Within HSE06 on r2SCAN+rVV10 geometries, rock-salt Zn0.67Mg0.33O doped with 16.7 at.% Ca (cation basis) (zero pressure, one Zn24Mg16Ca8O48 SQS) (remark: not checked against measurements) is found to have a VBM position with the wurtzite VBM as zero, anion-aligned of 0.42 eV and a CBM offset from the wurtzite phase with alignment at the anions of 0.61 eV.